DFT results

Task: estimate the PBE0-D3(BJ)/SMD//B3LYP-D4 result for Si–O bond cleavage in Si(OSiH3)2(OCH3)-OSiH3 (a cluster model of SiO2) by F⁻ in aqueous solution (associative attack at 1 molar etchant, with 3 more water molecules included explicitly) (remark: this method missed its lab check).
Answer: Gibbs energy barrier at 25 °C (largest rise from the reactants or any minimum reached first) 88.2 kJ/mol and log10 of the Eyring rate per bond in s⁻¹ (25 °C, 1 mol/L of etchant) -2.7

Q: What does HSE06 on r2SCAN+rVV10 geometries give for antipolar orthorhombic (Pbca) ZrO2 with Lu on 12.5% of the cation sites and compensating vacancies on 3.12% of the O sites (stress-free, one quasi-random Zr28Lu4O62 cell) (remark: not checked against measurements)?
A: The energy relative to the polar Pca21 phase is -7.2 meV per formula unit.

Q: What does LDA on r2SCAN+rVV10 geometries give for the 180° domain wall on (110) in polar orthorhombic (Pca21) HfO2 (with the tetragonal pattern reversed and the polar layers in register) (remark: not checked against measurements)?
A: The wall energy is 165.3 mJ/m².

Q: What does scalar-relativistic r2SCAN give for the isolated neutral K–Ca diatomic system (lowest state found, head-on (180° c.m. scattering), c.m. energies) (remark: not checked against measurements)?
A: The distance of closest approach (at 1 eV) is 2.670 Å, the distance of closest approach (at 3 eV) is 2.149 Å, the distance of closest approach (at 10 eV) is 1.699 Å, the distance of closest approach (at 30 eV) is 1.346 Å, the distance of closest approach (at 100 eV) is 0.981 Å and the distance of closest approach (at 300 eV) is 0.726 Å.

Task: estimate the r2SCAN on HSE06 geometries result for the complex formed by Cu at an interstitial site and a B atom occupying a Si lattice site (Cu_i–B_Si) in alpha-quartz SiO2 (charge +1, spin 1/2, about C1 symmetry, nucleus: Si with 4 O at 1.60 to 1.66 Å, 3.4 Å from the atom with the most spin) (remark: the isotropic part lacks core polarization).
Answer: isotropic ²⁹Si hyperfine coupling a -6.03 MHz and axial ²⁹Si hyperfine coupling b (A∥ = a + 2b) -1.04 MHz

Q: What does LDA on rescaled PBEsol geometries give for the type A step (close-packed edge, {100}-type riser) between (111) terraces of cubic Rh in Fm-3m (unreconstructed, monatomic step, from vicinal (557), terrace width 13.1 Å) (remark: the same calculation in r2SCAN+rVV10 missed its lab check)?
A: The step formation energy per period is 595 meV and the step formation energy per length is 224.3 meV/Å.

Task: estimate the DFT-r2SCAN result for an O atom (bonded to 2 In and 2 Zn; 2.84 Å from the defect) at an O vacancy holding two H (charge +2; as one H on metal and a hydroxyl; the missing O was bonded to 1 In, 1 Ga and 2 Zn; nearest metals Ga at 1.8 Å, In at 2.1 Å, Zn at 2.4 Å, Zn at 2.5 Å and In at 3.5 Å) in amorphous InGaZnO4 quenched at 270 K/ps (remark: such values missed their lab check; a learned potential made the glass).
Answer: quadrupole coupling C_Q of ¹⁷O 1.55 MHz and field-gradient asymmetry η 0.55

Task: estimate the DFT-r2SCAN result for the N dopant at the O site of amorphous Ga-Zn-O with cation ratio Ga:Zn = 5:1 (site: O, original bonds: O–Ga 1.79 Å, O–Ga 1.88 Å, O–Ga 1.91 Å) (remark: a learned potential made the glass; not checked against measurements, and a related check on crystals missed; a single hole may be bound too weakly; one site in one model).
Answer: transition level below conduction band (+1/0) 1.74 eV, transition level below conduction band (0/-1) 1.41 eV, transition level above valence band (+1/0) 0.39 eV and transition level above valence band (0/-1) 0.73 eV

Q: What does r2SCAN+rVV10 give for cluster of 5 Sb atoms on Ru(0001) (most stable flat-lying geometry)?
A: The shortest Sb-Sb distance within the cluster is 3.14 Å, the shortest distance to a surface Ru atom is 2.60 Å, the net Bader charge on the cluster is 0.93 e, the net Hirshfeld spin moment on the cluster is 0.0 μB and the adhesion energy against the free cluster frozen in this shape (positive if bound) is 18.54 eV.

Q: What does B3LYP-D4/C-PCM give for the breaking of the zinc–oxygen bond by aqueous OH⁻ in the Zn(OH)(H2O)2–OGa(OH)2(H2O) cluster model of indium, gallium, zinc or tin oxide (for example IGZO or ITO) (3 additional explicit water molecules, 1 M etchant, hydrolysis) (remark: this method missed its lab check; the metal has fewer neighbors than in many solids, so may react far more easily than its film; the metal may hold too few waters; ωB97M-V's barriers on metals are below measured ones; forms with a further bridge, which can be much lower, were left out)?
A: The Gibbs energy rise at 25 °C (between the two points that set ωB97M-V's barrier) is 36.2 kJ/mol.

Q: What does DFT-HSE06 give for a Te substitutional (Te_Si) in Si-I (total magnetization (μB): 1 for q = +1, 0 for q = 0) (remark: such values missed their lab check)?
A: The emission width at 0 K (electron capture at charge +1) is 0.05 eV and the emission width at 0 K (hole capture at charge 0) is 0.06 eV.

Task: estimate the transition-state theory with Eckart tunneling on PBE0-D3(BJ)//ωB97X-D3(BJ) result for the gas-phase reaction HfCpCl3 + Si(OH)(NH2)3 → Hf(OSi(NH2)3)CpCl2 + HCl (second reactant: a molecular model of a silanol on nitride; surface modeled: silicon nitride) (remark: not checked against measurements; another of the model's groups binds in the highest saddle, which may lie too low; overstated, as the saddle lies below the reactants).
Answer: log10 of the rate constant in cm³ molecule⁻¹ s⁻¹ (100 °C, high-pressure limit) -13.8, log10 of the rate constant in cm³ molecule⁻¹ s⁻¹ (200 °C, high-pressure limit) -14.7, log10 of the rate constant in cm³ molecule⁻¹ s⁻¹ (300 °C, high-pressure limit) -15.2 and log10 of the rate constant in cm³ molecule⁻¹ s⁻¹ (400 °C, high-pressure limit) -15.6